[r²SCAN+rVV10] CuAu-ordered Ga0.5Al0.5As (P-4m2, no. 115): crystallographic density D_x = 4.53 g/cm³, energy relative to the most stable decomposition products = 4 meV per atom, cohesive energy E_c = 3.74 eV atom⁻¹
[DFT (PBE)] Ta3WMo2N2 (P4mm): crystallographic density D_x = 14.42 g/cm³, energy relative to the most stable decomposition products = 39 meV per atom, cohesive energy E_c = 7.59 eV atom⁻¹, DOS at E_F = 0.32 per eV per atom
[r²SCAN+U] cubic perovskite KMnF3 (Pm-3m): net magnetization per magnetic atom after relaxation of the spin directions = 0.00 μB
[r²SCAN+D4] SbF3 (Pnma): magnetic moment = 0.00 μ_B/atom